When ScGaF6 (R-3) is calculated with LDA (remark: doubtful), the ΔH_mix relative to GaF3 (R-3c) and ScF3 (R-3c) is -5.169 meV per atom.